DFT results

Task: estimate the DFT-r2SCAN result for SrBi2PbO6 (R3) (on the lattice of SrBi2TiO6).
Answer: reflectance at 589 nm 20.85 %, real part of the complex refractive index at 589 nm 2.680, extinction coefficient at 589 nm 0.000, real part of the complex refractive index at 193 nm 2.092 and extinction coefficient at 193 nm 1.623

Task: estimate the OFR2 result for BiIn4 (P-3m1) (under +3.6% shear between [0001] and [11-20]).
Answer: reflectance at 589 nm 86.23 %, real part of the complex refractive index at 589 nm 1.563, extinction coefficient at 589 nm 6.232, real part of the complex refractive index at 193 nm 0.153 and extinction coefficient at 193 nm 1.879

Q: What does OFR2 give for FeRhTi4 (P4/mmm)?
A: The reflectance at 589 nm is 62.36 %, the real part of the complex refractive index at 589 nm is 3.881, the extinction coefficient at 589 nm is 4.174, the real part of the complex refractive index at 193 nm is 0.819 and the extinction coefficient at 193 nm is 2.386.

Q: What does DFT-r2SCAN give for Mg2AgO6Cl (R3)?
A: The reflectance at 589 nm is 14.71 %, the real part of the complex refractive index at 589 nm is 1.469, the extinction coefficient at 589 nm is 0.891, the real part of the complex refractive index at 193 nm is 1.811 and the extinction coefficient at 193 nm is 0.343.

Q: What does mBEEF give for PbSiCSn (Pmm2)?
A: The reflectance at 589 nm is 57.41 %, the real part of the complex refractive index at 589 nm is 3.362, the extinction coefficient at 589 nm is 3.542, the real part of the complex refractive index at 193 nm is 1.148 and the extinction coefficient at 193 nm is 1.858.

Q: What does DFT (LDA) give for B2 RuTi (Pm-3m) (under +2.25% shear between [110] and [001])?
A: The reflectance at 589 nm is 62.43 %, the real part of the complex refractive index at 589 nm is 5.744, the extinction coefficient at 589 nm is 3.960, the real part of the complex refractive index at 193 nm is 0.748 and the extinction coefficient at 193 nm is 2.771.

Q: What does r²SCAN+D3(BJ) give for HfNbPtS6 (P3m1)?
A: The reflectance at 589 nm is 36.28 %, the real part of the complex refractive index at 589 nm is 3.724, the extinction coefficient at 589 nm is 1.030, the real part of the complex refractive index at 193 nm is 2.213 and the extinction coefficient at 193 nm is 1.806.

Q: What does LAK give for Ga4NP3 (P3m1)?
A: The reflectance at 589 nm is 25.23 %, the real part of the complex refractive index at 589 nm is 3.011, the extinction coefficient at 589 nm is 0.141, the real part of the complex refractive index at 193 nm is 2.146 and the extinction coefficient at 193 nm is 2.765.

Task: estimate the rev-vdW-DF2 result for F6NO2Pt (Cmmm) (at 8 GPa).
Answer: reflectance at 589 nm 15.50 %, real part of the complex refractive index at 589 nm 2.137, extinction coefficient at 589 nm 0.524, real part of the complex refractive index at 193 nm 2.175 and extinction coefficient at 193 nm 0.914

Q: What does DFT-PBEsol give for As3GaIn5Sb3 (Pmm2) (+1.5% (100) biaxial strain, out-of-plane dimension fixed)?
A: The reflectance at 589 nm is 41.60 %, the real part of the complex refractive index at 589 nm is 3.793, the real part of the complex refractive index at 193 nm is 0.787 and the extinction coefficient at 193 nm is 2.060.

Q: What does DFT-PBEsol give for In2Al6Sb5As3 (P3m1)?
A: The reflectance at 589 nm is 40.42 %, the real part of the complex refractive index at 589 nm is 4.428, the extinction coefficient at 589 nm is 0.514, the real part of the complex refractive index at 193 nm is 0.904 and the extinction coefficient at 193 nm is 2.298.

Q: What does DFT-PBEsol give for NiTa5 (P6_3/mmc)?
A: The reflectance at 589 nm is 60.45 %, the real part of the complex refractive index at 589 nm is 3.453 and the real part of the complex refractive index at 193 nm is 1.614.

Q: What does MGGAC give for MnTiW2 (P4/nmm) (under biaxial strain of +2.4% in the (001) plane)?
A: The reflectance at 589 nm is 55.62 %, the real part of the complex refractive index at 589 nm is 4.093, the extinction coefficient at 589 nm is 3.310, the real part of the complex refractive index at 193 nm is 1.184 and the extinction coefficient at 193 nm is 2.976.

Q: What does DFT-r2SCAN give for Ba2CuFeO3S (P4/nmm)?
A: The reflectance at 589 nm is 20.35 %, the real part of the complex refractive index at 589 nm is 2.635, the extinction coefficient at 589 nm is 0.140, the real part of the complex refractive index at 193 nm is 2.034 and the extinction coefficient at 193 nm is 0.905.

Task: estimate the DFT-PBEsol result for cubic antiperovskite Ca3GeO (Pm-3m).
Answer: reflectance at 589 nm 38.04 %, real part of the complex refractive index at 589 nm 3.300, extinction coefficient at 589 nm 1.677, real part of the complex refractive index at 193 nm 1.200 and extinction coefficient at 193 nm 1.554

Task: estimate the WC result for NiTa7 (I4/mmm).
Answer: reflectance at 589 nm 64.63 %, real part of the complex refractive index at 589 nm 2.834, extinction coefficient at 589 nm 4.165, real part of the complex refractive index at 193 nm 1.322 and extinction coefficient at 193 nm 2.939